Calculated properties

| Crystal | Space group | Theory | Bulk modulus B [GPa] |
|---|---|---|---|
| Mg3Ir2PtIn3 | P-62m | r²SCAN | 117 |
| C14H14N4O6 | P-1, No. 2 | r2SCAN+rVV10 | 14 |
| MgRh4Zn2Ge | P4/mmm | r²SCAN | 183 |
| Ti3WZn2 | P4/mmm, No. 123 | r²SCAN | 133 |
| MgGaAs | C2, No. 5 | r²SCAN | 54 |
| Y2Rh5P2 | P4/mmm, No. 123 | r²SCAN | 159 |
| V5Ge3 | P63/mcm, No. 193 | r²SCAN | 124 |
| C4H3BF2LiNO4 | Pnma | r2SCAN+rVV10 | 17 |
| MnTi3Te6 | R-3, No. 148 | r²SCAN | 40 |
| AuTeI | P21/c | r2SCAN+rVV10 | 20 |
| Ca2Ni3IrAs4 | P-4m2, No. 115 | r²SCAN | 117 |
| Bi2OF4 | C2/c, No. 15 | r²SCAN | 54 |
| LuNiPb | P-62m | r²SCAN | 98 |
| MgAl2Si6O16 | P1 | r²SCAN | 40 |
| Sr2SnO2Se2 | C2/m, No. 12 | r²SCAN | 57 |
| TaNiIrAl | I-4m2, No. 119 | r²SCAN | 234 |
| C10H7Br3N2O | P-1, No. 2 | r2SCAN+rVV10 | 13 |
| SrI2 | Pnma, No. 62 | r2SCAN+rVV10 | 19 |
| V2Te3 | P-1 | r²SCAN | 50 |
| Mg2HfPt9 | P4/mmm | r²SCAN | 219 |
| ZnIn2S4 | R3m | r2SCAN+rVV10 | 52 |
| SrIr4P3 | P4/mmm, No. 123 | r²SCAN | 141 |
| ZnGa2TeO6 | C2/c | r²SCAN | 110 |
| NiAgIn | Cmcm | r²SCAN | 114 |